Simulation summary

PBEsol on r2SCAN+rVV10 geometries gives a perovskite cell of 8 SrTiO3 units with co-substitution of 1 Ti by Mg and 2 Sr by La (lowest-energy configuration found, zero stress, space group P1, pseudocubic axes with a ≤ b ≤ c) (remark: not checked against measurements) a mean Born dynamical charge of strontium in the a direction of 2.52 e, a mean Born charge of strontium in the b direction of 2.61 e, a Born effective charge along c averaged over all Sr ions of 2.64 e, a mean Born dynamical charge of lanthanum in the a direction of 4.32 e, a mean Born charge of lanthanum in the b direction of 4.05 e and a Born effective charge along c averaged over all La ions of 4.17 e.
PBEsol on r2SCAN+rVV10 geometries gives SrTiO3 (perovskite) (epitaxial (001) film, -1% in-plane biaxial strain, I4cm symmetry, axes apc ≤ bpc) (remark: not checked against measurements) a mean Born dynamical charge of strontium in the a direction of 2.52 e, a mean Born charge of strontium in the b direction of 2.52 e, a Born effective charge along c averaged over all Sr ions of 2.59 e, a mean Born dynamical charge of titanium in the a direction of 7.26 e, a mean Born charge of titanium in the b direction of 7.26 e and a Born effective charge along c averaged over all Ti ions of 6.69 e.